Task: estimate the r²SCAN result for NaLi2RhCl6 (R3).
Answer: formation energy -1.57 eV per atom

Task: estimate the r2SCAN+U result for CoRa2F6 (I4/mmm).
Answer: formation energy -3.54 eV per atom